First-principles data

Task: estimate the r²SCAN result for Pb6S3SeTe2 (P2/m) (remark: doubtful: it includes the strain energy of another functional's geometry).
Answer: E_form -0.6 eV/atom